Calculated properties

monoclinic Sr2In2O5 in C2/m, at 300 K by r²SCAN -> cubic forces at classical thermal displacements percent of harmonic 16, four phonon percent of heat carrying phonons scattering 6, tunnelling percent of conductivity 8
MnVO(PO4) in P-1, at 600 K by r²SCAN+U -> cubic forces at classical thermal displacements percent of harmonic 20, four phonon percent of heat carrying phonons scattering 11, tunnelling percent of conductivity 15
rhombohedral AuScO2 in R-3m, at 600 K by r²SCAN -> cubic forces at classical thermal displacements percent of harmonic 27, four phonon percent of heat carrying phonons scattering 20, tunnelling percent of conductivity 3
rhombohedral Mg3InGaO6 in R3m, at 300 K by r²SCAN -> cubic forces at classical thermal displacements percent of harmonic 17, four phonon percent of heat carrying phonons scattering 9, tunnelling percent of conductivity 1